First-principles data

With r²SCAN+rVV10, we obtain for the polar Pca2₁ phase of ZrO2 with 3.12 cat.% Sr and compensating vacancies on 1.56% of O sites (on a (001) polar-phase template at -3% epitaxial strain, in its own energetically favored orientation, one Zr31SrO63 quasirandom configuration) an effective coordination number of Sr of 6.1, a mean bond length of Sr of 2.438 Å, an effective coordination number of Zr of 6.6, a mean bond length of Zr of 2.135 Å, an effective coordination number of O of 3.3 and a mean bond length of O of 2.135 Å.